Simulation summary

With PBEsol, we obtain for monoclinic ordered Cd$_{0.75}$Zn$_{0.25}$Te (Cm) (+3% biaxial strain parallel to (001), zero out-of-plane strain) a calculated direct band gap of 0.493 eV.